Computed values

When KAuF$_{2}$ [#140] is calculated with G0W0 with spin-orbit coupling, the calculated energy gap is 3.14 eV. When PtGe$_{2}$ [#58] is calculated with r2SCAN meta-GGA, the hyperbolic bandwidth is 0.12 eV, the CIELAB chroma C*$_{ab}$ is 6, the lightness index L* is 72, the color coordinate a* is 0.00, the color coordinate b* is -6 and the lowest plasma energy E$_{p}$ over electric-field directions is 3.83 eV.